Computed values

Si2Cl6(ads) on the mixed Si–Ti termination of C54-TiSi2(131) (unit cell edges a < b < c) was studied in rev-vdW-DF2, where its zero-point energy change on adsorption equals 0.01 eV, its net Bader charge on the adsorbate equals -0.17 e, its work function change on adsorption (one adsorbate per 1.11 nm²) equals -0.54 eV and its highest harmonic wavenumber of the adsorbate equals 586 cm-1.
Al[N(CH3)2]3 adsorbate on RuAl(110) with mixed Al/Ru termination was studied in rev-vdW-DF2, where its zero-point energy change on adsorption equals -0.01 eV, its net Bader charge on the adsorbate equals 0.16 e, its work function change on adsorption (one adsorbate per 1.77 nm²) equals -0.84 eV and its highest harmonic wavenumber of the adsorbate equals 3109 cm-1.